Computed values

Ti3Ru [No. 71], biaxial ε∥ = -2%, (001) plane / DFT (r2SCAN) / lowest zone-center optical phonon frequency (negative if imaginary) 175.5 cm^-1
Cu3Sn2S2 [No. 166], at the lattice parameters of Pd3Sn2S2 / DFT (r2SCAN) / mean nearest-neighbour distance 2.430 Å / Cu-site bond length averaged over the 2 nearest neighbours 2.246 Å
Ag2HgSnS2Se2 [No. 42], biaxial ε∥ = +1.2%, (001) plane / BEEF-vdW / calculated bandgap 0.0 eV
Cs2PbZn2Te4 [No. 12] / DFT (PBEsol) / compression modulus 22 GPa